| formula | symmetry | system | functional | result |
|---|---|---|---|---|
| Nb3Te2 | I4/mmm, #139 | - | r2SCAN+rVV10 | energy barrier for interlayer sliding 3.90 meV/Å^2; interlayer sliding barrier (at the harder gap if there are two) 3.90 meV/Å^2 |
| yttrium ruthenate | Fd-3m, #227 | u: 7.0, double counting: following, kelvin: 600 | PBEsol+DMFT at 600 K with U = 7 eV | percentage of magnetic-ion-derived states at the poorer edge of the DMFT gap Eg, reported as 0 if Eg is zero or set by a wide band 0.00 % |
| LaAu | Pnma, #62 | - | r²SCAN | formation enthalpy -0.90 eV atom⁻¹ |
| CuCd2GaTe4 | I-42m | - | HSE | calculated minimum direct energy gap 1.29 eV; calculated Eg (with SOC) 1.01 eV |